First-principles data

With rVV10, we obtain for ordered Mg₀.₅Cd₀.₅PbO₂ (space group I4mm) (remark: doubtful: the gap is so narrow that the bands may be inverted) a hole eff. mass (directional harmonic avg.) of 1.145 m0. With PBE, we obtain for ordered Hf₀.₅Zr₀.₂₅Ti₀.₂₅O₂ (space group R3m) (at 4 GPa) a hole eff. mass (directional harmonic avg.) of 0.753 m0. With r2SCAN, we obtain for KLaSiS₄ (space group P2₁/m) (remark: doubtful) a hole eff. mass (directional harmonic avg.) of 0.714 m0. With r2SCAN, we obtain for ordered Na₀.₅Li₀.₅AgIn₂S₄ (space group C2) a hole eff. mass (directional harmonic avg.) of 0.659 m0. With PBEsol, we obtain for anti-CdCl2-type cesium oxide (-1.5% biaxial strain in the (0001) plane) a hole eff. mass (directional harmonic avg.) of 2.274 m0, an E_strain of 1.542 meV/atom and an average in-plane stress (tensile positive) of -0.453 GPa. Calculations on chalcopyrite MgSnP₂ with LDA yield a hole eff. mass (directional harmonic avg.) of 0.214 m0. Calculations on Au₈O₃S (space group P-42m) (+1.6% biaxial strain in the (001) plane) with LDA yield a hole eff. mass (directional harmonic avg.) of 0.670 m0. With PW91, we obtain for ordered ZnSn₀.₅Si₀.₅O₃ (space group R3) (+2.4% biaxial strain in the (0001) plane) a hole eff. mass (directional harmonic avg.) of 2.891 m0. Calculations on ZnSnO₂ (space group Imma) with r2SCAN+rVV10 yield a hole eff. mass (directional harmonic avg.) of 0.806 m0. With PBEsol, we obtain for Mg2CdO3 (space group P-3m1) (remark: doubtful) a hole eff. mass (directional harmonic avg.) of 0.941 m0. With r2SCAN+D3(BJ)-ATM, we obtain for SrCaZr2O6 (space group Cmmm) a hole eff. mass (directional harmonic avg.) of 1.279 m0. Calculations on SiC (space group P-6m2) (+1% uniaxial strain along [1-100]) with r2SCAN+rVV10 (remark: doubtful) yield a hole eff. mass (directional harmonic avg.) of 0.751 m0. Experiment gives unstrained SiC (α, P63mc) a hole mass of 1 m_e (weighted average). With TASK, we obtain for cubic CsGeCl3 (space group Pm-3m) a hole eff. mass (directional harmonic avg.) of 0.104 m0. Calculations on ordered Ba₀.₅Sr₀.₅HfO₃ (space group P4/mmm) with PBE (remark: doubtful) yield a hole eff. mass (directional harmonic avg.) of 1.248 m0. With LAK, we obtain for BiMn₂VO₇ (space group Cm) (-1% biaxial strain in the (001) plane) (remark: doubtful) a hole eff. mass (directional harmonic avg.) of 1.188 m0. Calculations on In₂Al₅BN₈ (space group P3m1) with PBE yield a hole eff. mass (directional harmonic avg.) of 0.746 m0. With PBE, we obtain for SrCaTiSnO₆ (space group I-4) (remark: doubtful) a hole eff. mass (directional harmonic avg.) of 2.196 m0. Calculations on ordered CdGe₀.₅Si₀.₅N₂ (space group P2₁) with r2SCAN+rVV10 yield a hole eff. mass (directional harmonic avg.) of 1.121 m0. Calculations on MgAl₂S₂Se₂ (space group R-3m) (-2.4% biaxial strain in the (0001) plane) with LDA yield a hole eff. mass (directional harmonic avg.) of 0.828 m0, an E_strain of 10.65 meV/atom and an average in-plane stress (tensile positive) of -3.378 GPa. Calculations on SrMgTe₂ (space group P4/mmm) with r2SCAN yield a hole eff. mass (directional harmonic avg.) of 0.290 m0. Calculations on Na₂Si₂O₅ (sodium disilicate) (space group P4/mmm) with r2SCAN (remark: doubtful) yield a hole eff. mass (directional harmonic avg.) of 1.166 m0. With r2SCAN, we obtain for TiGeO4 (space group P-421m) a hole eff. mass (directional harmonic avg.) of 1.636 m0. Calculations on MgNi₃O₄ (space group R-3m) with PBEsol (remark: doubtful) yield a hole eff. mass (directional harmonic avg.) of 1.095 m0. With PBE, we obtain for Sc₂AlN₃ (space group Immm) (-0.5% biaxial strain in the (001) plane) a hole eff. mass (directional harmonic avg.) of 0.393 m0.